Computed values

According to r²SCAN+rVV10 on r²SCAN geometries, the recoil ejection of WH from the surface of initially clean W(110) surface with H at a coverage of 21.2 × 10¹⁴ cm⁻² (collective kick of the WH unit (shared ligands in) along the surface normal, outward, 10 W–W, 3 W–H and 1 H–W bonds to the surface, W at −1.21 Å relative to the highest atom, 0.85 nm² cell, 0 K) (remark: the same calculation in r2SCAN missed its lab check on differences between elements' cohesive energies) has a frozen-atom removal energy (to take neutral WH far away with every atom frozen) of 11.87 eV.

At the rev-vdW-DF2 level, the reaction MoP(PF3)2* → MoP(PF3)* + PF3* on Mo/N-terminated β-Mo2N(001) (remark: this method puts whole depositions too far uphill) shows a reaction energy (each species adsorbed separately) of -0.04 eV.

According to HSE06, P_In point defect close to the Al2O3/InP(001) interface, In-terminated on the InP side (interface 1 (Al2O3 on the upper cation-terminated (001) face of InP), 3.0 Å into InP, bonded to 4 P) (remark: one site in one model; a metastable level; includes a wider rearrangement of the stack; not converged with the cell's size; this method missed its lab check) has a transition level above valence band of InP (+1/0) of 0.17 eV, a transition level below conduction band of InP (+1/0) of 1.16 eV, a transition level above valence band of amorphous Al2O3 (+1/0) of 1.91 eV and a transition level below conduction band of amorphous Al2O3 (+1/0) of 3.53 eV.

At the DLPNO-CCSD(T)/CBS//B3LYP-D4 plus ωB97M-V/SMD solvation level, cleavage of the Si-N bond of SiF2-NH in ring SiF2NH(SiH2NH), a cluster model of silicon nitride, by HF plus H3O⁺ in water (reactants plus 3 explicit H2O, preformed etchant complex conc. 1 M, associative mechanism) (remark: this method missed its lab check; the change with temperature is unreliable; rough, as its top isn't a saddle; ωB97M-V's Si-N barriers are far below those from measured etch rates) shows a log10 of the Eyring rate per bond in s⁻¹ (80 °C, 1 mol/L of preassociated etchant) of 7.5.

According to r²SCAN+rVV10, one CO2 molecule in GeSe2 (amorphous) (at the bottleneck of one simulation cell, centered 2.42 Å from the nearest atom of the unperturbed glass, shortest guest–host contact O···Se 2.83 Å) (remark: a learned potential made the glass) has a length of the hop over the barrier of 3.8 Å, a largest net move of an atom of the glass in the hop over the barrier of 1.0 Å, a barrier of that single hop from its shallower side (at coarser settings) of 0.12 eV and a barrier of that single hop from its deeper side (at coarser settings) of 0.77 eV.

According to optB88-vdW//rev-vdW-DF2, the elementary step SiH4* → SiH3* + H* on the Si termination of TaSi2(10-12) at 7.9 nm⁻² Br precoverage (lateral cell area: 1.53 nm²) (remark: not checked against measurements; the surface itself rearranges; it may split as it lands; an adsorbed state may be short-lived; the layer has a lower arrangement that the search missed; may include a further rebuilding of the surface) has a reaction energy (each species adsorbed separately) of 0.69 eV.

According to HSE06, the Be–H complex (Be_B–H_i) in cubic BAs (F-43m) (ground-state configuration in each charge state) (remark: not checked against measurements) has a relaxation volume (charge 0) of 9.4 Å³, a slope of the formation energy with tensile biaxial strain in the (001) plane (charge 0, minimum over orientations) of -135 meV/%, a slope of the formation energy with tensile biaxial strain in the (001) plane (charge 0, maximum over orientations) of -122 meV/%, a slope of the formation energy with tensile strain under uniaxial stress along [110] (charge 0, minimum over orientations) of -72 meV/% and a slope of the formation energy with tensile strain under uniaxial stress along [110] (charge 0, maximum over orientations) of -47 meV/%.

According to HSE06, the C–Ta complex (C_O–Ta_Zr) in monoclinic ZrO2 (charge 0, spin 1/2, on the O site with 4 Zr at a mean 2.21 Å, about C1 symmetry, nucleus: Zr with 6 O at 2.04 to 2.31 Å and 1 C at 2.25 Å, 2.25 Å from the atom with the most spin) (remark: hardly checked against measurements for such a metal; this charge is never the stable one; the isotropic part is numerically unsure by about 3 MHz; the isotropic part lacks core polarization) has an isotropic ⁹¹Zr hyperfine coupling a of -27.7 MHz.

At the binary-encounter-Bethe (BEB) theory on G0W0 levels//ωB97X-D3(BJ) level, gaseous Mo(PhEt)(CO) (name: carbonyl(ethylbenzene)molybdenum) (remark: not checked against measurements) shows a peak total electron-impact ionization cross section of 31.9 Å² and an electron energy at the peak of the ionization cross section of 70 eV.

At the rev-vdW-DF2 level, the band of the bend of SiH bonded to Ge and two Si (2 modes per cell) beside the reacting site before the step Si2H6(g) → Si2H5* + H* (at two bonded surface atoms (bare Ge and bare Ge)) on (110)-oriented silicon with hydrogen surface termination outside the reaction site (A_cell = 1.3 nm²) shows a harmonic wavenumber (intensity-weighted mean) of 595 cm-1.

According to r²SCAN ΔSCF on r²SCAN+rVV10 geometries, a surface Zn atom (bonded to 2 O, and to Cl of the adsorbate; 0.1 Å above the adsorbate-free surface's top heavy atom) beside the adsorbed product of the step TiCl3* → TiCl2* + Cl* (earlier: TiCl4 dissociates at its bond to Cl) on bare w-ZnO(10-10) (at a coverage of 0.75/nm²) (remark: its lab check passed, but had no case like this; the product may have lower forms) has a core-level Zn 2p3/2 binding-energy shift (relative to the substrate's own line) of 1.52 eV, an initial-state part of the Zn 2p3/2 shift (relative to the substrate's own line) of 1.56 eV and a final-state (screening) part of the Zn 2p3/2 shift (relative to the substrate's own line) of -0.04 eV.

According to r²SCAN, oxygen vacancy in amorphous indium–aluminum–zinc oxide (In:Al:Zn atomic ratio 3:1:2) (remark: a learned potential made the glass; not checked against measurements) has a standard deviation over sites of the lowest single-hop barrier (charge +2, the vacancy moves) of 0.21 eV.

According to r²SCAN+rVV10, antipolar orthorhombic (Pbca) HfO2 with Al on 12.5% of the cation sites and compensating vacancies on 3.12% of the O sites (clamped to the polar phase's (111) plane at 0% biaxial strain, in its own lowest orientation, one quasi-random Hf28Al4O62 cell) has a mean Bader charge of Al of 2.59 e, a mean Bader charge of Hf of 2.72 e and a mean Bader charge of O of -1.40 e.

According to HSE06 ΔSCF on r²SCAN+rVV10 geometries, a surface Ge atom (bonded to H and 2 Ge, and to O of the adsorbate; 0.1 Å above the adsorbate-free surface's top heavy atom; one of 2 alike) beside reacted O2 (inserted into a surface Ge-Ge bond) on Ge(100)-(2×1) with two H atoms per dimer, one at each end (at a coverage of 0.78/nm²) (remark: a 3p hole stands in for the 3d one; other products may be lower) has a core-level Ge 3d5/2 binding energy (from the vacuum level of the adsorbate-free surface, calibrated to one measured line) of 34.41 eV and a core-level Ge 3d5/2 binding-energy shift (relative to the substrate's own line) of 0.70 eV.

At the r²SCAN on HSE06 geometries level, Rh replacing Sn in rutile SnO2 (charge 0, spin 1/2, about D2h symmetry, nucleus: Sn with 6 O at 2.06 to 2.07 Å, 5.87 Å from the atom with the most spin, mean of 4 alike) shows a net spin on the atom (in its Voronoi cell) of 0.000 electrons.

At the PBEsol level, Ta substituting for Ni at the Σ3 (111)[1-10] symmetric tilt grain boundary in CsCl-type NiAl (one solute atom per 0.57 nm²) (remark: not checked against measurements; the fracture surfaces are metastable) shows a Rice-Wang change in the work of separation per solute atom (negative if embrittling) (solute at its most stable site on either fracture surface) of -0.77 eV.

According to r²SCAN+rVV10//rev-vdW-DF2, SiF3I(ads) → SiF2I(ads) + F(ads) on Si-terminated Mo5Si3(110) (remark: not checked against measurements) has a reaction energy (each species adsorbed separately) of -0.55 eV.

At the r²SCAN level, the Hf primary knock-on atom (PKA) in hafnium oxide (HfO2) (baddeleyite, monoclinic angle β = 99°, a < b < c, 7 O nearest neighbours, 192-atom box at 0 K, PKA kicked along [-0.66 0.46 -1], 10° off the direction to a bonded neighbour, path passing 0.4 Å from the O atom 2.2 Å in front, single trajectory with a 61.6 eV PKA) (remark: not checked against measurements) shows an energy stored in the relaxed damage of 12.94 eV.

According to BEEF-vdW on rescaled rev-vdW-DF2 geometries, a single substitutional Zr impurity in the surface plane of Rh(100) (remark: the same calculation in rev-vdW-DF2 missed its lab check on pure metals) has a substitution energy (Zr taken from solid Zr, Rh returned to solid Rh) of -2.40 eV and a segregation energy (from the like site 3.7 Å deep, negative if this site is favored) of -0.32 eV.

According to r²SCAN+rVV10//rev-vdW-DF2, the reaction IrCl3* → IrCl2* + Cl* on Ir(111) precovered with 7.8 CH3 per nm² (1.03 nm² cell) (remark: the same calculation in rev-vdW-DF2 missed its lab check on clean surfaces' barriers) has an activation barrier from the adsorbed reactant of 0.92 eV, an energy of the transition state relative to the gas-phase reactant of -1.93 eV and an energy of the transition state less that on the clean surface, both relative to the gas of 2.73 eV.

According to LAK with a full core hole on r²SCAN geometries, a hydroxyl's O at interstitial H (charge +1) in amorphous In-Ga-Zn oxide (In:Ga:Zn = 4:1:1) (remark: such values missed their lab check; a learned potential made the glass; some sites aren't minima in HSE06; some sites include a lasting rearrangement of the glass) has a shift of the centroid of the O K-edge absorption (relative to the same atom without the defect, mean over the 6 sites where it's bonded to 2 In and 1 Zn) of 1.03 eV and a shift of the centroid of the O K-edge absorption (relative to the same atom without the defect, mean over the 11 sites where it's bonded to 3 In) of 1.00 eV.

According to r²SCAN ΔSCF on HSE06 geometries, a Si atom (bonded to 1 H at 1.75 Å and 4 C at 1.90 to 1.96 Å; bonded to the added H; 5.2 Å into the 4H-SiC from the interface) at interstitial H (charge -1; 3.8 Å into the 4H-SiC from the interface) in a stack of nitrided SiO2/4H-SiC(11-20) (remark: atoms' shifts narrowly missed their lab check; one small model of the interface; the frozen core made Si's shifts 12% too large in test molecules) has a core-level Si 2p binding-energy shift (relative to the same atom without the defect) of -0.61 eV.

At the PBEsol ΔSCF on HSE06 geometries level, a Si atom (bonded to 1 H at 1.48 Å, 2 Si at 2.34 to 2.36 Å and 1 Ge at 2.39 Å; bonded to the added H; 1.5 Å into the Si0.75Ge0.25 from the Si0.75Ge0.25/SiO2 interface at the channel's upper face) at a Si vacancy with added 3 H (charge 0; spin moment 1 μB; 2.9 Å into the Si0.75Ge0.25 from the Si0.75Ge0.25/SiO2 interface at the channel's upper face) in a stack of HfO2 with an interfacial layer of SiO2 on Si0.75Ge0.25(001) strained to match silicon (remark: atoms' shifts narrowly missed their lab check; one small model of the interface; the alloy is an ordered stand-in; the mean of any spin-split line; the frozen core made Si's shifts 12% too large in test molecules) shows a core-level Si 2p binding-energy shift (relative to the mean line inside the Si0.75Ge0.25 without the defect) of -0.18 eV.

At the rev-vdW-DF2 level, H* on Al/Co-terminated CoAl(110) with 3.3 PF3* per nm² (lateral cell area: 0.91 nm²) shows a shortest bond from adsorbate H to surface Co of 1.69 Å.